Simulation summary

IrCoZn6 (Pmm2); v2-sregTM; N(E) within ~0.4 eV of E_F: 0.436 states/eV per atom
Al₇Au₂Y₃ (R3̄m, no. 166), Li_Au defect, 25% Li; LDA; N(E) within ~0.4 eV of E_F: 0.388 states/eV per atom
GePdTi (P6̄m2, no. 187), (112̄0) facet, 8.5 Å film; r2SCAN; ⟨d_NN⟩: 2.565 Å; film thickness (nucleus to nucleus): 6.615 Å; closest atom–atom distance: 2.416 Å
As₅Ga₆Sb (Pm, no. 6); HSE06; calculated largest gap near E_F: 0.801 eV; calculated gap between the highest occupied and lowest unoccupied levels: 0.801 eV